Computed values

GGA-PBEsol gives an α-In₂Se₃-type Al₂Se₃ monolayer (uniform polarization reversal at fixed lattice) (remark: not checked against measurements) an Eb for polarization switching of 67.32 meV per 5-atom cell.
HSE06 on r²SCAN+rVV10 geometries gives an α-In₂Se₃-type monolayer of In₂S₂Se (S-In-Se-In-S from the bottom) (uniform polarization reversal at fixed lattice) (remark: not checked against measurements; not at this method's own saddle) an Eb for polarization switching of 27.54 meV per 5-atom cell.
GGA-PBEsol gives an α-In2Se3-type monolayer of In2SeTe2 (Se-In-Te-In-Te from the bottom) (the polar form is the one with its fourfold metal below, uniform polarization reversal at fixed lattice) (remark: not checked against measurements; rough, as the gap is nearly or fully closed; the gap closes away from the polar form, so it's sensitive to the k-mesh) a switching barrier, polar → reversed form of 46.80 meV per 5-atom cell and a polarisation back-switching barrier from the reversed form of 27.56 meV per 5-atom cell.